Relaxed structures from a DFT study of the etch step (*O)SiF3 + Cl2(g) → *OCl + SiClF3(g) (Cl2 breaking the last Si-O back bond; once the site has reacted with 3 HF) on bare α-quartz SiO2(0001), closed by siloxane bridges

They can include metastable forms, forms that only their symmetry keeps from distorting, and reference structures, such as a clean host or a free molecule. Many lattices were held, and may come from another functional. Learned potentials proposed many of the starting structures, and made any amorphous part.

A slab (3 F, 17 H, 77 O and 35 Si atoms), relaxed in r2SCAN+rVV10 with the first 56 atoms held:
132
Lattice="12.8783 0 0 -6.4392 11.153 0 0 0 25" pbc="T T F"
O 4.898 0.035 6
H 0.004 0.703 6.009
O 0.299 1.628 6
H 8.283 2.296 6.009
O 8.578 3.221 6
H 3.683 3.89 6.009
O 3.978 4.815 6
H -0.916 5.483 6.009
O -0.621 6.408 6
H 7.363 7.076 6.009
O 7.658 8.001 6
H 2.764 8.669 6.009
O 3.058 9.595 6
H -1.836 10.263 6.009
H 6.634 0.006 6.192
H 2.035 1.599 6.192
H 10.314 3.192 6.192
H 5.714 4.786 6.192
H 1.115 6.379 6.192
H -3.484 7.972 6.192
H 4.794 9.565 6.192
O 7.541 0.274 6.441
O 2.942 1.867 6.441
O -1.658 3.46 6.441
O 6.621 5.053 6.441
O 2.022 6.647 6.441
O -2.578 8.24 6.441
O 5.701 9.833 6.441
Si 4.106 0.968 7.098
Si -0.493 2.562 7.098
Si 7.786 4.155 7.098
Si 3.187 5.748 7.098
Si -1.413 7.341 7.098
Si 6.866 8.935 7.098
Si 2.267 10.528 7.098
O 9.677 0.513 7.697
O 5.077 2.107 7.697
O 0.478 3.7 7.697
O 8.757 5.293 7.697
O 4.157 6.887 7.697
O -0.442 8.48 7.697
O -5.042 10.073 7.697
O -0.869 1.538 8.291
O 7.41 3.131 8.291
O 2.81 4.724 8.291
O -1.789 6.317 8.291
O 6.49 7.911 8.291
O 1.891 9.504 8.291
O -2.709 11.097 8.291
Si 10.744 0.739 8.89
Si 6.144 2.333 8.89
Si 1.545 3.926 8.89
Si -3.054 5.519 8.89
Si 5.225 7.113 8.89
Si 0.625 8.706 8.89
Si -3.974 10.299 8.89
O 10.187 4.052 9.426
O 4.707 10.435 9.439
O 6.541 0.88 9.464
O 1.946 2.478 9.456
O 5.626 5.661 9.458
O 0.995 7.24 9.458
O -3.549 8.858 9.471
O 10.185 1.592 10.149
O 5.525 3.16 10.12
O 0.943 4.752 10.144
O -3.641 6.359 10.13
O 4.618 7.945 10.126
O -4.58 11.13 10.123
O 0.077 9.548 10.152
Si 1.851 1.472 10.712
Si 10.326 3.104 10.728
Si 5.544 4.656 10.709
Si 0.951 6.269 10.733
Si -3.632 7.853 10.727
Si 4.622 9.449 10.707
Si 0.039 11.054 10.74
H -0.437 3.834 10.979
O -1.205 3.533 11.481
O 0.524 1.602 11.62
O 3.306 9.582 11.647
O 7.708 0.319 11.711
O 3.093 1.816 11.685
O 4.237 4.771 11.667
O 6.818 4.953 11.657
O -0.339 6.282 11.711
O 2.216 6.629 11.667
O 7.935 7.971 11.674
O -2.375 8.163 11.7
O 5.873 9.778 11.671
O -1.281 11.127 11.685
O 9.213 3.284 11.889
Si 0.407 1.488 13.249
Si 7.836 0.354 13.333
Si 3.179 1.897 13.303
Si 4.195 4.602 13.29
Si 6.948 5.042 13.272
Si -0.356 6.144 13.341
Si 2.347 6.729 13.283
Si 7.884 7.793 13.297
Si -2.249 8.231 13.319
Si 3.282 9.436 13.275
Si 6.014 9.894 13.285
Si -1.342 10.982 13.314
Si 8.954 3.034 13.459
O -5.855 11.08 13.645
O 4.211 3.055 13.717
O 7.944 6.23 13.677
O 3.383 7.877 13.676
O -1.257 9.425 13.725
O 8.899 1.463 13.79
O -0.975 2.01 13.843
H -1.07 2.976 13.768
O 7.503 3.643 13.825
O 2.86 5.303 13.848
O 1.923 10.066 13.835
O 3.735 0.488 13.855
O 1.71 2.239 13.885
O -0.166 4.62 13.85
O 5.495 5.317 13.916
O -1.716 6.805 13.865
O 0.895 7.008 13.917
O 6.556 8.487 13.857
O 4.558 10.175 13.916
O 6.368 0.594 13.957
O -3.704 8.501 13.953
O 10.015 3.807 14.408
H 0.601 4.44 14.408
Si 10.152 4.141 15.971
F -3.108 5.628 16.267
F -1.25 3.916 16.442
F 9.207 3.213 16.81

A slab (3 F, 17 H, 77 O and 35 Si atoms), relaxed in r2SCAN+rVV10 with the first 56 atoms held:
132
Lattice="12.8783 0 0 -6.4392 11.153 0 0 0 25" pbc="T T F"
O 4.898 0.035 6
H 0.004 0.703 6.009
O 0.299 1.628 6
H 8.283 2.296 6.009
O 8.578 3.221 6
H 3.683 3.89 6.009
O 3.978 4.815 6
H -0.916 5.483 6.009
O -0.621 6.408 6
H 7.363 7.076 6.009
O 7.658 8.001 6
H 2.764 8.669 6.009
O 3.058 9.595 6
H -1.836 10.263 6.009
H 6.634 0.006 6.192
H 2.035 1.599 6.192
H 10.314 3.192 6.192
H 5.714 4.786 6.192
H 1.115 6.379 6.192
H -3.484 7.972 6.192
H 4.794 9.565 6.192
O 7.541 0.274 6.441
O 2.942 1.867 6.441
O -1.658 3.46 6.441
O 6.621 5.053 6.441
O 2.022 6.647 6.441
O -2.578 8.24 6.441
O 5.701 9.833 6.441
Si 4.106 0.968 7.098
Si -0.493 2.562 7.098
Si 7.786 4.155 7.098
Si 3.187 5.748 7.098
Si -1.413 7.341 7.098
Si 6.866 8.935 7.098
Si 2.267 10.528 7.098
O 9.677 0.513 7.697
O 5.077 2.107 7.697
O 0.478 3.7 7.697
O 8.757 5.293 7.697
O 4.157 6.887 7.697
O -0.442 8.48 7.697
O -5.042 10.073 7.697
O -0.869 1.538 8.291
O 7.41 3.131 8.291
O 2.81 4.724 8.291
O -1.789 6.317 8.291
O 6.49 7.911 8.291
O 1.891 9.504 8.291
O -2.709 11.097 8.291
Si 10.744 0.739 8.89
Si 6.144 2.333 8.89
Si 1.545 3.926 8.89
Si -3.054 5.519 8.89
Si 5.225 7.113 8.89
Si 0.625 8.706 8.89
Si -3.974 10.299 8.89
O 10.182 4.052 9.428
O 4.708 10.435 9.441
O 6.541 0.881 9.465
O 1.945 2.48 9.461
O 5.626 5.662 9.461
O 1.003 7.241 9.455
O -3.544 8.859 9.47
O 10.181 1.592 10.147
O 5.518 3.159 10.117
O 0.938 4.753 10.14
O -3.64 6.36 10.13
O 4.618 7.946 10.126
O -4.579 11.13 10.123
O 0.08 9.548 10.154
Si 1.854 1.471 10.716
Si 10.328 3.103 10.727
Si 5.541 4.653 10.709
Si 0.949 6.27 10.729
Si -3.63 7.855 10.726
Si 4.621 9.449 10.708
Si 0.042 11.054 10.742
H -0.43 3.832 10.968
O -1.196 3.525 11.47
O 0.529 1.596 11.629
O 3.303 9.58 11.647
O 7.71 0.325 11.712
O 3.098 1.814 11.688
O 4.238 4.772 11.671
O 6.82 4.935 11.655
O -0.352 6.298 11.694
O 2.209 6.618 11.672
O 7.934 7.981 11.669
O -2.377 8.161 11.705
O 5.869 9.781 11.674
O -1.277 11.12 11.689
O 9.226 3.285 11.899
Si 7.838 0.355 13.334
Si 0.413 1.486 13.257
Si 3.185 1.893 13.307
Si 4.199 4.602 13.295
Si 6.953 5.037 13.269
Si -0.36 6.143 13.319
Si 2.341 6.719 13.29
Si 7.882 7.794 13.291
Si -2.252 8.226 13.324
Si 3.276 9.431 13.274
Si 6.009 9.892 13.289
Si -1.339 10.975 13.316
Si 8.962 3.034 13.468
H -1.062 2.985 13.723
O 4.216 3.053 13.717
O 7.949 6.229 13.656
O 3.373 7.873 13.677
O -1.257 9.418 13.731
O -5.865 11.077 13.658
O 8.903 1.462 13.796
O -0.967 2.023 13.848
O 7.511 3.643 13.832
O -0.129 4.602 13.758
O 1.92 10.065 13.834
O 3.74 0.483 13.857
O 1.719 2.224 13.897
O 2.87 5.304 13.859
O 5.502 5.314 13.917
O -1.719 6.795 13.868
O 0.885 7.001 13.917
O 6.553 8.483 13.855
O 4.552 10.168 13.919
O 6.37 0.591 13.959
O -3.706 8.497 13.957
O 10.016 3.813 14.422
H 0.473 4.462 14.499
Si 10.119 4.261 15.957
F 9.301 5.565 16.238
F -1.258 4.539 16.321
F 9.583 3.135 16.904

A slab (2 Cl, 3 F, 17 H, 77 O and 35 Si atoms), relaxed in r2SCAN+rVV10 with the first 56 atoms held:
134
Lattice="12.8783 0 0 -6.4392 11.153 0 0 0 25" pbc="T T F"
O 4.898 0.035 6
H 0.004 0.703 6.009
O 0.299 1.628 6
H 8.283 2.296 6.009
O 8.578 3.221 6
H 3.683 3.89 6.009
O 3.978 4.815 6
H -0.916 5.483 6.009
O -0.621 6.408 6
H 7.363 7.076 6.009
O 7.658 8.001 6
H 2.764 8.669 6.009
O 3.058 9.595 6
H -1.836 10.263 6.009
H 6.634 0.006 6.192
H 2.035 1.599 6.192
H 10.314 3.192 6.192
H 5.714 4.786 6.192
H 1.115 6.379 6.192
H -3.484 7.972 6.192
H 4.794 9.565 6.192
O 7.541 0.274 6.441
O 2.942 1.867 6.441
O -1.658 3.46 6.441
O 6.621 5.053 6.441
O 2.022 6.647 6.441
O -2.578 8.24 6.441
O 5.701 9.833 6.441
Si 4.106 0.968 7.098
Si -0.493 2.562 7.098
Si 7.786 4.155 7.098
Si 3.187 5.748 7.098
Si -1.413 7.341 7.098
Si 6.866 8.935 7.098
Si 2.267 10.528 7.098
O 9.677 0.513 7.697
O 5.077 2.107 7.697
O 0.478 3.7 7.697
O 8.757 5.293 7.697
O 4.157 6.887 7.697
O -0.442 8.48 7.697
O -5.042 10.073 7.697
O -0.869 1.538 8.291
O 7.41 3.131 8.291
O 2.81 4.724 8.291
O -1.789 6.317 8.291
O 6.49 7.911 8.291
O 1.891 9.504 8.291
O -2.709 11.097 8.291
Si 10.744 0.739 8.89
Si 6.144 2.333 8.89
Si 1.545 3.926 8.89
Si -3.054 5.519 8.89
Si 5.225 7.113 8.89
Si 0.625 8.706 8.89
Si -3.974 10.299 8.89
O 10.188 4.057 9.441
O 6.549 0.883 9.463
O 1.912 2.483 9.491
O 5.63 5.671 9.485
O 1.045 7.257 9.456
O -3.571 8.844 9.45
O 4.702 10.443 9.464
O 10.174 1.596 10.147
O 5.513 3.16 10.113
O 0.922 4.776 10.121
O -3.629 6.356 10.136
O 4.592 7.946 10.112
O 0.068 9.55 10.15
O -4.556 11.125 10.134
Si 1.845 1.46 10.738
Si 10.37 3.098 10.727
Si 5.554 4.647 10.725
Si 0.944 6.29 10.732
Si -3.644 7.856 10.718
Si 4.601 9.437 10.715
Si 0.039 11.056 10.738
H -0.386 3.885 10.828
O -1.081 3.471 11.367
O -0.382 6.376 11.649
O 5.162 0.001 11.685
O 7.716 0.314 11.705
O 0.515 1.496 11.651
O 3.067 1.839 11.719
O 4.265 4.758 11.704
O 6.851 4.899 11.656
O 2.194 6.575 11.705
O 7.918 7.939 11.662
O -2.4 8.223 11.683
O 3.292 9.561 11.667
O 5.856 9.732 11.686
O 9.368 3.324 11.972
H -0.74 3.974 13.007
Si 7.843 0.352 13.325
Si 0.405 1.352 13.268
Si 3.143 1.891 13.344
Si 4.22 4.586 13.33
Si 6.997 4.988 13.272
Si -0.422 6.119 13.281
Si 2.303 6.665 13.33
Si 7.886 7.742 13.285
Si -2.27 8.271 13.302
Si 3.249 9.397 13.292
Si 6.005 9.791 13.298
Si -1.338 11.006 13.314
Si 9.037 3.015 13.52
O -0.277 4.57 13.627
O 11.817 1.828 13.731
O 8 6.181 13.656
O 3.311 7.851 13.711
O -1.262 9.446 13.719
O -5.836 10.947 13.688
O 8.954 1.423 13.777
O 4.177 3.04 13.763
O 7.563 3.593 13.817
O -1.755 6.836 13.834
O 6.518 8.367 13.845
O 1.907 10.064 13.847
O 3.735 0.485 13.867
O 1.657 2.14 13.928
O 2.909 5.296 13.904
O 5.553 5.255 13.938
O 0.837 6.905 13.938
O -3.735 8.518 13.93
O 4.551 10.117 13.936
O 6.38 0.617 13.95
H 11.331 1.215 14.3
O 10.033 3.704 14.584
Si 10.517 3.439 16.089
F 10.676 1.887 16.325
F -0.994 4.116 16.406
Cl -2.376 7.002 16.599
F 9.439 3.947 17.106
Cl -2.81 7.018 18.543

A slab (2 Cl, 3 F, 17 H, 77 O and 35 Si atoms), relaxed in r2SCAN+rVV10 with the first 56 atoms held:
134
Lattice="12.8783 0 0 -6.4392 11.153 0 0 0 25" pbc="T T F"
O 4.898 0.035 6
H 0.004 0.703 6.009
O 0.299 1.628 6
H 8.283 2.296 6.009
O 8.578 3.221 6
H 3.683 3.89 6.009
O 3.978 4.815 6
H -0.916 5.483 6.009
O -0.621 6.408 6
H 7.363 7.076 6.009
O 7.658 8.001 6
H 2.764 8.669 6.009
O 3.058 9.595 6
H -1.836 10.263 6.009
H 6.634 0.006 6.192
H 2.035 1.599 6.192
H 10.314 3.192 6.192
H 5.714 4.786 6.192
H 1.115 6.379 6.192
H -3.484 7.972 6.192
H 4.794 9.565 6.192
O 7.541 0.274 6.441
O 2.942 1.867 6.441
O -1.658 3.46 6.441
O 6.621 5.053 6.441
O 2.022 6.647 6.441
O -2.578 8.24 6.441
O 5.701 9.833 6.441
Si 4.106 0.968 7.098
Si -0.493 2.562 7.098
Si 7.786 4.155 7.098
Si 3.187 5.748 7.098
Si -1.413 7.341 7.098
Si 6.866 8.935 7.098
Si 2.267 10.528 7.098
O 9.677 0.513 7.697
O 5.077 2.107 7.697
O 0.478 3.7 7.697
O 8.757 5.293 7.697
O 4.157 6.887 7.697
O -0.442 8.48 7.697
O -5.042 10.073 7.697
O -0.869 1.538 8.291
O 7.41 3.131 8.291
O 2.81 4.724 8.291
O -1.789 6.317 8.291
O 6.49 7.911 8.291
O 1.891 9.504 8.291
O -2.709 11.097 8.291
Si 10.744 0.739 8.89
Si 6.144 2.333 8.89
Si 1.545 3.926 8.89
Si -3.054 5.519 8.89
Si 5.225 7.113 8.89
Si 0.625 8.706 8.89
Si -3.974 10.299 8.89
O 10.208 4.048 9.4
O 4.707 10.437 9.446
O 6.552 0.887 9.47
O 1.935 2.481 9.475
O 5.627 5.666 9.472
O 0.999 7.247 9.471
O -3.558 8.853 9.471
O 10.181 1.585 10.146
O 5.529 3.162 10.123
O 0.931 4.756 10.137
O -3.623 6.351 10.142
O 4.601 7.943 10.12
O -4.578 11.132 10.127
O 0.078 9.556 10.152
Si 1.841 1.47 10.727
Si 10.324 3.102 10.699
Si 5.545 4.656 10.721
Si 0.935 6.269 10.746
Si -3.621 7.852 10.73
Si 4.614 9.442 10.704
Si 0.049 11.059 10.744
H -0.46 3.861 11.001
O -1.222 3.514 11.487
O 0.506 1.579 11.639
O 7.724 0.319 11.715
O 3.071 1.814 11.713
O 4.246 4.763 11.688
O 6.82 4.957 11.669
O -0.364 6.295 11.706
O 2.201 6.608 11.686
O 7.943 7.948 11.678
O -2.373 8.196 11.7
O 3.307 9.584 11.658
O 5.877 9.746 11.662
O -1.263 11.15 11.697
O 9.159 3.283 11.808
Si 7.857 0.369 13.334
Si 0.412 1.426 13.26
Si 3.162 1.894 13.333
Si 4.194 4.604 13.314
Si 6.952 5.037 13.284
Si -0.394 6.108 13.346
Si 2.315 6.703 13.308
Si 7.903 7.768 13.3
Si -2.241 8.25 13.321
Si 3.28 9.422 13.283
Si 6.03 9.838 13.271
Si -1.325 11.001 13.324
Si 8.939 3.047 13.38
O -5.827 11.01 13.647
O 4.189 3.055 13.743
H -0.86 3.957 13.727
O 7.966 6.209 13.692
O 3.343 7.873 13.695
O -1.248 9.443 13.734
O 8.941 1.485 13.771
O -1.018 1.923 13.8
O 7.505 3.624 13.819
O -0.157 4.614 13.847
O 3.755 0.496 13.878
O 1.686 2.174 13.924
O 2.882 5.314 13.881
O 5.507 5.299 13.941
O -1.734 6.826 13.87
O 0.86 6.974 13.923
O 6.553 8.432 13.854
O 1.953 10.098 13.865
O 4.579 10.151 13.914
O 6.394 0.612 13.965
O -3.704 8.512 13.952
O 10.098 3.939 14.143
H 11.397 1.359 14.433
Cl 9.982 3.944 15.826
F 10.756 0.747 16.298
F -0.221 1.812 17.595
Si 11.29 1.07 17.744
F 5.085 10.862 18.477
Cl 9.977 2.179 18.76

A slab (2 Cl, 3 F, 17 H, 77 O and 35 Si atoms), relaxed in r2SCAN+rVV10 with the first 56 atoms held:
134
Lattice="12.8783 0 0 -6.4392 11.153 0 0 0 25" pbc="T T F"
O 4.898 0.035 6
H 0.004 0.703 6.009
O 0.299 1.628 6
H 8.283 2.296 6.009
O 8.578 3.221 6
H 3.683 3.89 6.009
O 3.978 4.815 6
H -0.916 5.483 6.009
O -0.621 6.408 6
H 7.363 7.076 6.009
O 7.658 8.001 6
H 2.764 8.669 6.009
O 3.058 9.595 6
H -1.836 10.263 6.009
H 6.634 0.006 6.192
H 2.035 1.599 6.192
H 10.314 3.192 6.192
H 5.714 4.786 6.192
H 1.115 6.379 6.192
H -3.484 7.972 6.192
H 4.794 9.565 6.192
O 7.541 0.274 6.441
O 2.942 1.867 6.441
O -1.658 3.46 6.441
O 6.621 5.053 6.441
O 2.022 6.647 6.441
O -2.578 8.24 6.441
O 5.701 9.833 6.441
Si 4.106 0.968 7.098
Si -0.493 2.562 7.098
Si 7.786 4.155 7.098
Si 3.187 5.748 7.098
Si -1.413 7.341 7.098
Si 6.866 8.935 7.098
Si 2.267 10.528 7.098
O 9.677 0.513 7.697
O 5.077 2.107 7.697
O 0.478 3.7 7.697
O 8.757 5.293 7.697
O 4.157 6.887 7.697
O -0.442 8.48 7.697
O -5.042 10.073 7.697
O -0.869 1.538 8.291
O 7.41 3.131 8.291
O 2.81 4.724 8.291
O -1.789 6.317 8.291
O 6.49 7.911 8.291
O 1.891 9.504 8.291
O -2.709 11.097 8.291
Si 10.744 0.739 8.89
Si 6.144 2.333 8.89
Si 1.545 3.926 8.89
Si -3.054 5.519 8.89
Si 5.225 7.113 8.89
Si 0.625 8.706 8.89
Si -3.974 10.299 8.89
O 10.193 4.054 9.428
O 6.553 0.883 9.46
O 1.922 2.48 9.48
O 5.624 5.662 9.463
O 1.02 7.25 9.459
O -3.565 8.846 9.451
O 4.699 10.439 9.457
O 10.18 1.594 10.147
O 5.52 3.159 10.117
O 0.924 4.765 10.128
O -3.626 6.356 10.137
O 4.606 7.943 10.12
O -4.568 11.125 10.129
O 0.077 9.553 10.152
Si 1.845 1.462 10.728
Si 10.354 3.102 10.721
Si 5.545 4.653 10.714
Si 0.935 6.28 10.736
Si -3.636 7.858 10.719
Si 4.609 9.44 10.715
Si 0.05 11.059 10.737
H -0.415 3.886 10.877
O -1.128 3.498 11.41
O 0.512 1.528 11.64
O 6.833 4.94 11.647
O 7.724 0.323 11.705
O 3.073 1.825 11.708
O 4.249 4.765 11.682
O -0.382 6.329 11.669
O 2.187 6.593 11.698
O 7.926 7.949 11.663
O -2.391 8.223 11.684
O 3.298 9.559 11.666
O 5.862 9.755 11.681
O -1.267 11.15 11.684
O 9.292 3.307 11.92
H -0.743 3.937 13.189
Si 7.856 0.359 13.325
Si 0.424 1.387 13.256
Si 3.166 1.892 13.33
Si 4.204 4.598 13.308
Si 6.968 5.021 13.263
Si -0.426 6.116 13.305
Si 2.296 6.674 13.323
Si 7.889 7.762 13.286
Si -2.263 8.264 13.305
Si 3.26 9.399 13.292
Si 6.006 9.823 13.296
Si -1.332 10.996 13.309
Si 8.987 3.035 13.477
O -1.025 1.907 13.717
O 4.2 3.047 13.732
O -0.267 4.585 13.736
O 7.983 6.199 13.665
O 3.311 7.85 13.71
O -1.253 9.441 13.72
O -5.833 10.982 13.675
O 8.934 1.456 13.791
O 7.519 3.613 13.796
O -1.764 6.83 13.832
O 6.531 8.402 13.845
O 1.919 10.074 13.846
O 3.749 0.487 13.864
O 6.385 0.615 13.946
O 1.687 2.156 13.922
O 2.882 5.288 13.88
O 5.523 5.295 13.919
O 0.834 6.925 13.936
O -3.725 8.523 13.936
O 4.555 10.115 13.938
O 10.007 3.796 14.469
H 11.639 1.802 14.652
Si 10.417 3.946 16.004
F -1.685 5.265 16.297
F -1.54 2.718 16.384
Cl 6.321 1.853 16.483
F 9.159 3.899 16.933
Cl 6.323 2.658 18.306

A slab (2 Cl, 3 F, 17 H, 77 O and 35 Si atoms), relaxed in r2SCAN+rVV10 with the first 56 atoms held:
134
Lattice="12.8783 0 0 -6.4392 11.153 0 0 0 25" pbc="T T F"
O 4.898 0.035 6
H 0.004 0.703 6.009
O 0.299 1.628 6
H 8.283 2.296 6.009
O 8.578 3.221 6
H 3.683 3.89 6.009
O 3.978 4.815 6
H -0.916 5.483 6.009
O -0.621 6.408 6
H 7.363 7.076 6.009
O 7.658 8.001 6
H 2.764 8.669 6.009
O 3.058 9.595 6
H -1.836 10.263 6.009
H 6.634 0.006 6.192
H 2.035 1.599 6.192
H 10.314 3.192 6.192
H 5.714 4.786 6.192
H 1.115 6.379 6.192
H -3.484 7.972 6.192
H 4.794 9.565 6.192
O 7.541 0.274 6.441
O 2.942 1.867 6.441
O -1.658 3.46 6.441
O 6.621 5.053 6.441
O 2.022 6.647 6.441
O -2.578 8.24 6.441
O 5.701 9.833 6.441
Si 4.106 0.968 7.098
Si -0.493 2.562 7.098
Si 7.786 4.155 7.098
Si 3.187 5.748 7.098
Si -1.413 7.341 7.098
Si 6.866 8.935 7.098
Si 2.267 10.528 7.098
O 9.677 0.513 7.697
O 5.077 2.107 7.697
O 0.478 3.7 7.697
O 8.757 5.293 7.697
O 4.157 6.887 7.697
O -0.442 8.48 7.697
O -5.042 10.073 7.697
O -0.869 1.538 8.291
O 7.41 3.131 8.291
O 2.81 4.724 8.291
O -1.789 6.317 8.291
O 6.49 7.911 8.291
O 1.891 9.504 8.291
O -2.709 11.097 8.291
Si 10.744 0.739 8.89
Si 6.144 2.333 8.89
Si 1.545 3.926 8.89
Si -3.054 5.519 8.89
Si 5.225 7.113 8.89
Si 0.625 8.706 8.89
Si -3.974 10.299 8.89
O 10.19 4.054 9.432
O -3.563 8.846 9.448
O 6.553 0.885 9.464
O 1.927 2.479 9.473
O 5.624 5.663 9.465
O 1.018 7.249 9.46
O 4.698 10.438 9.455
O 10.181 1.594 10.148
O 5.512 3.158 10.114
O 0.926 4.763 10.13
O -3.627 6.357 10.136
O 4.603 7.943 10.12
O -4.563 11.124 10.131
O 0.08 9.555 10.152
Si 1.85 1.464 10.722
Si 10.35 3.1 10.724
Si 5.541 4.65 10.711
Si 0.934 6.279 10.736
Si -3.636 7.859 10.718
Si 4.605 9.44 10.714
Si 0.05 11.06 10.742
H -0.418 3.884 10.88
O -1.132 3.502 11.415
O 0.513 1.531 11.627
O 6.831 4.927 11.644
O 7.722 0.327 11.713
O 3.074 1.831 11.706
O 4.247 4.765 11.681
O -0.383 6.33 11.67
O 2.186 6.592 11.699
O 7.924 7.954 11.658
O -2.394 8.224 11.685
O 3.295 9.561 11.665
O 5.858 9.754 11.679
O -1.268 11.149 11.687
O 9.289 3.301 11.924
Si 0.416 1.382 13.241
H -0.751 3.943 13.182
Si 7.845 0.361 13.335
Si 3.157 1.893 13.329
Si 4.199 4.597 13.306
Si 6.975 5.015 13.256
Si -0.429 6.117 13.306
Si 2.294 6.679 13.324
Si 7.887 7.762 13.281
Si -2.267 8.265 13.307
Si 3.256 9.403 13.292
Si 6.004 9.819 13.293
Si -1.334 11 13.315
Si 8.988 3.031 13.483
O 7.987 6.196 13.646
O -1.046 1.884 13.681
O 4.189 3.05 13.739
O -0.272 4.585 13.736
O 3.31 7.854 13.708
O -1.26 9.443 13.725
O -5.834 10.979 13.67
O 8.931 1.452 13.802
O 7.519 3.611 13.803
O -1.766 6.831 13.832
O 6.526 8.396 13.839
O 1.916 10.074 13.849
O 3.74 0.488 13.861
O 1.674 2.156 13.912
O 2.885 5.295 13.885
O 5.525 5.293 13.912
O 0.832 6.925 13.937
O -3.731 8.522 13.937
O 4.554 10.117 13.938
O 6.379 0.614 13.955
O 10.011 3.79 14.473
H 11.566 1.67 14.584
Si 10.451 3.926 16.001
F -1.684 5.264 16.296
F -1.475 2.719 16.359
Cl 6.261 5.763 16.63
F 9.207 3.831 16.949
Cl 7.053 6.004 18.442

A slab (2 Cl, 3 F, 17 H, 77 O and 35 Si atoms), relaxed in r2SCAN+rVV10 with the first 56 atoms held:
134
Lattice="12.8783 0 0 -6.4392 11.153 0 0 0 25" pbc="T T F"
O 4.898 0.035 6
H 0.004 0.703 6.009
O 0.299 1.628 6
H 8.283 2.296 6.009
O 8.578 3.221 6
H 3.683 3.89 6.009
O 3.978 4.815 6
H -0.916 5.483 6.009
O -0.621 6.408 6
H 7.363 7.076 6.009
O 7.658 8.001 6
H 2.764 8.669 6.009
O 3.058 9.595 6
H -1.836 10.263 6.009
H 6.634 0.006 6.192
H 2.035 1.599 6.192
H 10.314 3.192 6.192
H 5.714 4.786 6.192
H 1.115 6.379 6.192
H -3.484 7.972 6.192
H 4.794 9.565 6.192
O 7.541 0.274 6.441
O 2.942 1.867 6.441
O -1.658 3.46 6.441
O 6.621 5.053 6.441
O 2.022 6.647 6.441
O -2.578 8.24 6.441
O 5.701 9.833 6.441
Si 4.106 0.968 7.098
Si -0.493 2.562 7.098
Si 7.786 4.155 7.098
Si 3.187 5.748 7.098
Si -1.413 7.341 7.098
Si 6.866 8.935 7.098
Si 2.267 10.528 7.098
O 9.677 0.513 7.697
O 5.077 2.107 7.697
O 0.478 3.7 7.697
O 8.757 5.293 7.697
O 4.157 6.887 7.697
O -0.442 8.48 7.697
O -5.042 10.073 7.697
O -0.869 1.538 8.291
O 7.41 3.131 8.291
O 2.81 4.724 8.291
O -1.789 6.317 8.291
O 6.49 7.911 8.291
O 1.891 9.504 8.291
O -2.709 11.097 8.291
Si 10.744 0.739 8.89
Si 6.144 2.333 8.89
Si 1.545 3.926 8.89
Si -3.054 5.519 8.89
Si 5.225 7.113 8.89
Si 0.625 8.706 8.89
Si -3.974 10.299 8.89
O 10.185 4.057 9.442
O 1.049 7.256 9.448
O -3.57 8.844 9.448
O 6.548 0.881 9.458
O 1.911 2.482 9.49
O 5.634 5.672 9.483
O 4.706 10.442 9.458
O 10.173 1.595 10.148
O 5.513 3.16 10.111
O 0.923 4.776 10.12
O -3.627 6.358 10.135
O 4.589 7.945 10.11
O 0.068 9.549 10.149
O -4.557 11.126 10.132
Si 1.845 1.461 10.738
Si 10.37 3.098 10.726
Si 5.557 4.648 10.724
Si 0.948 6.292 10.726
Si -3.641 7.858 10.717
Si 4.605 9.437 10.709
Si 0.039 11.056 10.735
H -0.384 3.886 10.818
O -1.077 3.469 11.359
O -0.379 6.384 11.639
O 5.162 -0.001 11.681
O 7.717 0.316 11.699
O 0.517 1.5 11.654
O 3.069 1.841 11.717
O 4.268 4.762 11.701
O 6.855 4.895 11.655
O 2.199 6.576 11.699
O 7.922 7.941 11.663
O -2.397 8.229 11.681
O 3.295 9.567 11.658
O 5.862 9.73 11.676
O 9.376 3.327 11.978
H -0.728 3.982 12.971
Si 7.844 0.354 13.319
Si 0.41 1.354 13.272
Si 3.146 1.893 13.341
Si 4.223 4.588 13.327
Si 7.002 4.986 13.27
Si -0.414 6.12 13.269
Si 2.309 6.667 13.324
Si 7.892 7.741 13.285
Si -2.265 8.271 13.299
Si 3.253 9.401 13.283
Si 6.013 9.791 13.289
Si -1.337 11.006 13.31
Si 9.046 3.015 13.527
O -0.267 4.569 13.603
O 8.005 6.18 13.654
O 3.318 7.855 13.7
O -1.258 9.447 13.717
O -5.827 10.946 13.677
O 8.959 1.421 13.769
O -1.052 1.824 13.756
O 4.183 3.041 13.757
O 7.572 3.595 13.821
O -1.749 6.834 13.822
O 6.523 8.368 13.841
O 1.91 10.065 13.839
O 3.736 0.485 13.862
O 6.382 0.62 13.943
O 1.661 2.145 13.928
O 2.912 5.298 13.9
O 5.558 5.256 13.933
O 0.842 6.908 13.931
O -3.728 8.513 13.934
O 4.558 10.125 13.922
H 11.309 1.16 14.233
O 10.042 3.692 14.597
Si 10.581 3.37 16.074
F 10.594 1.809 16.305
F -0.857 3.907 16.328
Cl -1.961 6.951 16.594
F 9.613 3.981 17.143
Cl -2.061 6.915 18.584
